{"compound": "Sn3S2Se4", "space_group": "#12", "system": "(100) biaxial strain, ε = +0.5%", "method": "PBE+D3(BJ)", "a-axis lattice constant [Å]": 13.50, "b [Å]": 3.801, "lattice parameter c [Å]": 8.905, "mass density [g/cm3]": 5.512, "nearest-neighbor distance averaged over all atoms [Å]": 2.650, "minimum distance from Sn to its nearest neighbors [Å]": 2.598}
{"compound": "CuCoCrO4", "space_group": "#63", "method": "PBE+U", "volume [Å³/atom]": 11.2}
{"compound": "Cr4Ru3CoPb4", "space_group": "Imm2", "method": "PBE", "magnetic moment [μ_B/atom]": 0.24}
{"compound": "Pb2ZrSnO6", "space_group": "#123", "method": "PBE", "effective mass of electrons [m_e]": 0.28}